Calculations on a neutral Li interstitial in Zn2Ti3O8 (C2/m) (26-atom cell) with HSE06 (remark: doubtful: the moment doesn't fit the electron count, so bands are partly filled on this k-mesh) yield a calculated widest gap near the Fermi level of 3.369 eV, a calculated gap between filled and empty levels of 0.000 eV, a net spin moment of the cell of 0.500 μB and a largest spin moment on one atom of 0.174 μB.